Computed values

Be2CdZn3Te6 in P3m1 | PET-OMat-S (machine-learned potential) | B0: 44 GPa